Simulation summary

Within BEEF-vdW on rescaled rev-vdW-DF2 geometries, the IrSi(011) slab with one Ti atom substituted at the Ir site 3.5 Å below its Si-terminated surface (b < a < c setting) (remark: the same calculation in rev-vdW-DF2 missed its lab check on pure metals) is found to have a substitution energy of Ti for Ir relative to bulk Ti and bulk Ir of 0.02 eV. Within BEEF-vdW on rescaled rev-vdW-DF2 geometries, the TaSi2(10-12) slab with one Mo atom substituted at the Ta site 4.2 Å below its Si-terminated surface (remark: the same calculation in rev-vdW-DF2 missed its lab check on pure metals) is found to have a substitution energy of Mo for Ta relative to bulk Mo and bulk Ta of 0.15 eV.